According to DFT (r2SCAN), a vacancy–fluorine defect pair (Vac(O)–F(O)) in m-HfO2 (first O site 4-coordinate by Hf, mean 2.20 Å, second O site 3-coordinate by Hf, mean 2.08 Å, spin-only moments 0 μB (charge -1) and 1 μB (charge -2)) (remark: a lower electronic state was found; one charge would lose its carrier to a band; the host also self-traps holes; such energies were too low in their lab check) has an E_em^vert (h⁺ capture, initial q = -2) of 4.04 eV.